Simulation summary

With r²SCAN shifted to the HSE06 gap, we obtain for CsTaWO$_6$ in Imma a refractive index at long wavelengths of 2.13, an electronic permittivity of 4.54, a refractive index at 589 nm of 2.21, a birefringence at long wavelengths of 0.015, a birefringence at 589 nm of 0.013 and a Abbe number of 19.
Calculations on RuPt$_2$Sn$_4$ in R$\bar{3}$m with r2SCAN yield a mean interband ε2 from 800 to 2500 nm of 29.
With r²SCAN+rVV10, we obtain for potassium phosphide (K$_3$P) in P6$_3$/mmc a gap slope with pressure of 87.3 meV/GPa, a computed gap slope with log volume of -1.46 eV, a computed least direct gap slope with log volume of -1.85 eV and a hydrostatic bulk modulus of 16.7 GPa.
Calculations on ordered Cs$_{0.5}$Li$_{0.5}$GdO$_2$ in Cmcm with r2SCAN yield an energy of formation of -3.0 eV per atom.
Calculations on YAlSn in Cmcm with r2SCAN yield a permittivity at 633 nm (ε1) of 3.1 and a permittivity at 633 nm (ε2) of 24.
With r2SCAN, we obtain for MgRuO4 in P2/c a mean Bader charge (Mg) of 1.77 e, a mean Bader charge (Ru) of 2.27 e and a mean Bader charge (O) of -1.01 e.
Calculations on NiCu in P4/nmm with r2SCAN yield a bulk modulus of 189 GPa.
Calculations on Li$_9$SrCd$_3$ in C2/m with r2SCAN yield a volume of 22 Å³ per atom.
With r2SCAN, we obtain for SrTiGeO5 in C2/c a distance to the next valence band of 0.00 eV.
Calculations on Y$_2$Ni$_2$O$_7$ in Fd$\bar{3}$m with r²SCAN+U yield an electrons per atom (filled shells, Y 4d) of 1.1, a band centre from the valence band top (filled shells, Y 4d) of -2.87 eV, an electrons per atom (filled shells, Ni 3d) of 8.0, a band centre from the valence band top (filled shells, Ni 3d) of -3.43 eV, an electrons per atom (filled shells, O 2p) of 4.9 and a band centre from the valence band top (filled shells, O 2p) of -2.36 eV.
With r²SCAN+rVV10, we obtain for La$_3$Sb$_2$Te in Immm a states at Fermi level with spin-orbit coupling of 0.35 per eV per atom.
With r²SCAN+rVV10, we obtain for C$_{18}$H$_8$Cl$_4$O$_2$ in C2/c a mean electron mass of 2.80 electron masses.
Calculations on WCo$_3$ in I4/mmm with r2SCAN yield a plasma frequency of 4.49 eV, a rms Fermi velocity of 3.95 ×10⁵ m/s, a resistivity times mean free path of 10.5 ×10⁻¹⁶ Ω m², a lowest plasma frequency of 4.33 eV, a highest plasma frequency of 4.77 eV and a resistivity times mean free path along best axis of 9.02 ×10⁻¹⁶ Ω m².
Calculations on Mg$_5$NiAu$_4$ in P4/mmm with r2SCAN yield a shear modulus of 32.9 GPa, a Young's modulus of 88.3 GPa, a Poisson ratio of 0.34, a density of 9.60 g/cm³, a hydrostatic bulk modulus of 93.4 GPa and a universal anisotropy index of 3.5.
Calculations on Y$_5$PSe$_4$ in I4/mmm with r2SCAN yield an electrons per atom (filled shells, Y 4d) of 2.1, an electrons per atom (filled shells, P 3p) of 4.0, a band centre from the Fermi level (filled shells, P 3p) of -3.49 eV, an electrons per atom (filled shells, Se 4p) of 4.6 and a band centre from the Fermi level (filled shells, Se 4p) of -5.13 eV.
Calculations on Mg$_4$NiRh in P4/mmm with r2SCAN yield a nearest neighbours (Mg–Ni) of 2.65 Å and a nearest neighbours (Mg–Rh) of 2.65 Å.
With r2SCAN, we obtain for Ba$_4$Ir$_3$Ag in Pm a mean Bader charge (Ba) of 1.15 e, a mean Bader charge (Ir) of -1.29 e and a mean Bader charge (Ag) of -0.75 e.
With r²SCAN+U, we obtain for NaCa$_2$PuBr$_8$ in P2/m an energy above hull of 20 meV/atom and a density of 4.08 g/cm³.
With r2SCAN, we obtain for FeCoRh$_2$ in P4/mmm a reflectance (450 nm) of 60 %, a reflectance (550 nm) of 56 %, a reflectance (633 nm) of 57 % and a reflectance (650 nm) of 57 %.
Calculations on inverse spinel nickel aluminate in P4$_1$22 with r²SCAN+U yield a bulk modulus of 228 GPa.
With r2SCAN, we obtain for La$_6$CoCu$_2$ in P2$_1$/c an energy of formation of 0.0 eV per atom.
Calculations on CaLa$_2$Cu in Cmcm with r2SCAN yield a mean Bader charge (Ca) of 1.13 e, a mean Bader charge (La) of 0.37 e and a mean Bader charge (Cu) of -1.86 e.
Calculations on Rb$_3$La$_3$HfS$_8$ in R$\bar{3}$m with r2SCAN yield a r2SCAN gap without the coupling of 2.52 eV.
Calculations on AgAu$_5$Bi in P4/mmm with r2SCAN yield a resistivity times mean free path along worst axis of 13.1 ×10⁻¹⁶ Ω m².